Calculated properties

Within DFT (PBE), galena (lead monosulfide) in Fm-3m (uniaxial [111] strain of +1.2%) is found to have a total energy per atom referenced to zero strain of 0.624 meV/atom and a uniaxial tensile stress (negative in compression) of 0.654 GPa. Within Stillinger-Weber (force field), ordered Cd0.5Zn0.5S in P3m1 (uniaxial [0001] strain of +2%) is found to have a total energy per atom referenced to zero strain of 2.769 meV/atom and a uniaxial tensile stress (negative in compression) of 1.943 GPa. Within PET-OMat-S (machine-learned potential), rocksalt titanium(IV) carbide in Fm-3m ((001) plane strained biaxially by +0.75%) is found to have a total energy per atom referenced to zero strain of 1.819 meV/atom and an average of the two in-plane principal stresses (tension taken as positive) of 3.783 GPa. Within PET-MAD-S 1.6 (machine-learned potential), ordered Ge0.5Si0.5O2 in C2 ((001) plane strained biaxially by -1%) is found to have a total energy per atom referenced to zero strain of 0.723 meV/atom and an average of the two in-plane principal stresses (tension taken as positive) of -0.738 GPa. Within PET-OMat-S (machine-learned potential), Ge5Si9 in Imm2 (+2.25% shear strain between [100] and [001]) is found to have a total energy per atom referenced to zero strain of 2.317 meV/atom and a shear component of the stress tensor of 1.507 GPa. Within SevenNet-0 (machine-learned potential), LaYAl2O6 in I-42m (uniaxial [110] strain of +1.2%) is found to have a total energy per atom referenced to zero strain of 1.016 meV/atom and a uniaxial tensile stress (negative in compression) of 2.504 GPa. delta-hafnium(III) nitride ((001) plane strained biaxially by -0.8%) was studied in PET-OMat-S (machine-learned potential), where its total energy per atom referenced to zero strain equals 2.769 meV/atom and its average of the two in-plane principal stresses (tension taken as positive) equals -4.874 GPa. Within SevenNet-l3i5 (machine-learned potential), ordered Hf0.5Zr0.5O2 in Pc ((010) plane strained biaxially by -0.5%) is found to have a total energy per atom referenced to zero strain of 0.449 meV/atom and an average of the two in-plane principal stresses (tension taken as positive) of -1.197 GPa. Within DFT (PBE), BaSrHfTiO6 in Pmmm (uniaxial [001] strain of +0.75%) is found to have a total energy per atom referenced to zero strain of 0.552 meV/atom and a uniaxial tensile stress (negative in compression) of 1.889 GPa. Within SevenNet-0 (machine-learned potential), Li3Ni3TeO8 in R-3m (-2.4% biaxial strain parallel to (0001), zero out-of-plane strain) is found to have a total energy per atom referenced to zero strain of 9.118 meV/atom and an average of the two in-plane principal stresses (tension taken as positive) of -6.357 GPa. Within DFT (PBE), Pb2SeTe in Pm (+1.5% biaxial strain in the (010) plane) (remark: doubtful) is found to have a total energy per atom referenced to zero strain of 2.496 meV/atom. Within MEAM (force field), Fe7Co in P2/m ((100) plane strained biaxially by +0.8%) is found to have a total energy per atom referenced to zero strain of 1.799 meV/atom and an average of the two in-plane principal stresses (tension taken as positive) of 3.045 GPa.